First-principles data

Within harmonic transition-state theory on r2SCAN+rVV10//rev-vdW-DF2, the decomposition of surface-bound MoOCl4 to surface-bound MoCl4 and O on Mo(110) with 23.2 coadsorbed B atoms per nm² (1.12 nm² cell) (remark: the same calculation in rev-vdW-DF2 missed its lab check on clean surfaces' barriers; an earlier saddle may be higher; may be too fast, as any rise to the separated fragments isn't counted) is found to have a log10 of the reactive sticking probability at 300 °C of 0.0.
Within harmonic transition-state theory on optB88-vdW//rev-vdW-DF2, the reaction Ru(tmm)(CO)3* → Ru(CH2C(CH)CH2)(CO)3* + H* on Ru(0001) precovered with 3.8 NH per nm² (1.59 nm² cell, tmm: trimethylenemethane) (remark: the same calculation in rev-vdW-DF2 missed its lab check on clean surfaces' barriers; may be too fast, as any rise to the separated fragments isn't counted) is found to have a log10 of the unblocked reaction probability per gas-surface encounter at 300 °C (no blocking by the layer) of 0.0.
Within harmonic transition-state theory on rev-vdW-DF2, the reaction Si2H6* → SiH3SiH2* + H* on Si-terminated tetragonal MoSi2(112) precovered with 19.4 Mo per nm² (1.24 nm² cell) (remark: this method missed its lab check on clean surfaces' barriers; the surface itself rearranges; the layer rearranges into a lower form than its reference; only an estimate, as no saddle converged) is found to have a log10 of the reactive sticking probability at 300 °C of 0.0.
the decomposition of surface-bound Si2H6 to surface-bound SiH3SiH2 and H on Rh(111) with 4.0 coadsorbed Cl atoms per nm² (1.01 nm² cell) was studied in harmonic transition-state theory on r2SCAN+rVV10//rev-vdW-DF2 (remark: the same calculation in rev-vdW-DF2 missed its lab check on clean surfaces' barriers; any barrier to entering the layer is left out; the saddle is mainly another motion than the bond's breaking; the slab's lower magnetic state isn't used), where its log10 of the unblocked reaction probability per gas-surface encounter at 300 °C (no blocking by the layer) equals 0.0.
the reaction Ir(EtCp)(cod)* → Ir(cyclo[C(CHCH3)CHCHCHCH])(cod)* + H* on Ir(111) precovered with 0.6 (EtCp) per nm² (1.61 nm² cell, cod: 1,5-cyclooctadiene) was studied in harmonic transition-state theory on RPBE//rev-vdW-DF2 (remark: any barrier to entering the layer is left out; may be too fast, as any rise to the separated fragments isn't counted), where its log10 of the unblocked reaction probability per gas-surface encounter at 300 °C (no blocking by the layer) equals -19.3.